Simulation summary

HSE06 run on HfMgSr2S5 (space group Cmc2_1) finished: calculated min. direct gap = 2.36 eV, calculated band gap in the presence of spin-orbit coupling = 2.26 eV, calculated smallest same-k valence-to-conduction gap with SOC = 2.35 eV
r2SCAN run on Rh2La3Ca (space group C2/m) finished: total magnetic moment per atom = 0.07 μB per atom
r2SCAN run on Zr2PdSi2 (space group C2/m) (remark: metallic, and in good metals electrons carry most of the heat) finished: bulk/shear modulus ratio = 1.84, v_l = 6.43 km s⁻¹, shear wave velocity = 3.61 km s⁻¹, average sound speed v_avg = 4.02 km s⁻¹, θ_Debye = 465 K, amorphous limit of the lattice thermal conductivity = 1.1 W/(m·K)
r²SCAN+U shifted to the HSE06 gap run on LaMo3B4O12 (space group R32) finished: long-wavelength limit of the optical refractive index n_∞ = 1.94, high-frequency dielectric constant ε_∞ = 3.78, optical constant n at 589 nm = 1.98, optical anisotropy Δn in the long-wavelength limit = 0.074, optical anisotropy Δn (589 nm) = 0.080, constringence = 33